[LAK ΔSCF on r2SCAN geometries] amorphous InGaZnO4 with a low mass density of 5.53 g cm⁻³, O atom (neighbours Ga at 1.81 Å (which has 4 O), Ga at 1.83 Å (4 O), In at 2.26 Å (3 O); 2.77 Å from the defect) at an O vacancy holding one H (charge -1; as H on metal; the missing O was bonded to 4 In; nearest metals In at 1.9 Å, In at 2.0 Å, In at 2.5 Å, In at 2.7 Å and Ga at 3.6 Å) (remark: not checked against measurements; a learned potential made the glass; metals trap two of the electrons, and in HSE06 such forms are almost never as stable as charge +1; includes a lasting rearrangement of the glass; without the cell's charged background, about 0.2 eV higher per unit of positive charge): EB(O 1s) − ⟨EB(O 1s, defect-free film)⟩ = 0.14 eV